Simulation summary

ordered Ta0.75Nb0.25Ni4Al [P-43m] by HSE (remark: doubtful: the cell and its end members may not have kept one structure) → energy of mixing ΔE_mix (reference states: NbNi4Al and TaNi4Al, both in space group F-43m) -0.426 meV/atom
ordered In0.2Ga0.8As [I-4m2], neutral As vacancy defect (Vac_{As}) (site 3 of 3), 30 atoms per supercell, pure elements as reference by r²SCAN+D3(BJ)-ATM (remark: doubtful: it includes the strain energy of another functional's geometry) → defect formation enthalpy ΔHf 3.86 eV
kesterite Cu2ZnSnSe4 [I-4], I dopant on a Se site (I_{Se}), substituted fraction x = 1/20 by HSE (remark: doubtful: it includes the strain energy of another functional's geometry) → substitution energy 1.32 eV
Al2O3 [C2/c], (0 1 0) surface plane, 5.7 Å thick layer by TASK → conduction band minimum below the vacuum level 1.39 eV [expt.: Al2O3 (phase not stated): electron affinity = 1.92 eV]
La2Ir4NiGe3 [P-4m2], In dopant on an Ir site (In_{Ir}) (site 1 of 3), substituted fraction x = 1/12 by r²SCAN+SOC (remark: doubtful: it includes the strain energy of another functional's geometry) → substitution energy 1.84 eV
plumboselite (Pb3SeO5) [Cmc21] by HISS → calculated bandgap 3.91 eV
ordered PbSe0.4Te0.6 [I4/mmm], (1 0 0) surface plane, 4.5 Å thick layer by mBEEF (remark: doubtful: it includes the strain energy of another functional's geometry) → surface energy per unit area 0.15 J/m2
La3Ag3Zn8 [C2/m], neutral Ag vacancy defect (Vac_{Ag}) (next to 4 Ag and 4 Zn), 28 atoms per supercell, pure elements as reference by MACE-MPA-0 (machine-learned potential) → defect formation enthalpy ΔHf 1.26 eV
Hf2MnO3 [P-62c] by GGA-PBEsol → total magnetic moment per atom 0.54 μB/atom
Rh7Pt [Fm-3m], Pd substituting for Pt, 1 in 4 by WC → average DOS within approximately ±0.4 eV of the Fermi level 1.432 states/eV per atom
ordered Rb0.5Na0.5PbSb0.25As0.75 [Cm] by GGA-PBEsol → transverse elastic wave velocity in the polycrystal 1.418 km s⁻¹, Debye temperature ΘD from the average sound velocity 147.6 K
SrIr2In9 [P6/mmm], neutral Ir vacancy defect (Vac_{Ir}), cell size N_atoms = 36 by N12 → average DOS within approximately ±0.4 eV of the Fermi level 0.372 states/eV per atom
Ir2Cu2S3O3 [Cm] by optPBE-vdW (remark: doubtful: it includes the strain energy of another functional's geometry) → energy of mixing ΔE_mix (reference states: IrCuO3 and IrCuS3, both in space group C2/m) 75.77 meV/atom
Mg8Ga [I4/mmm] by HSE → average DOS within approximately ±0.4 eV of the Fermi level 0.340 states/eV per atom
ilmenite NiTiO3 [R-3], Se dopant on a Ti site (Se_{Ti}), substituted fraction x = 1/8 by PBEsol+DMFT (remark: not the ground state) → largest long-lived d-shell local moment in the paramagnetic state 1.855 μB, largest instantaneous d-shell magnetic moment 1.898 μB
Sr2NiSi3 [Pmm2], Cu dopant on a Ni site (Cu_{Ni}), substituted fraction x = 1/4 by r²SCAN → average DOS within approximately ±0.4 eV of the Fermi level 0.358 states/eV per atom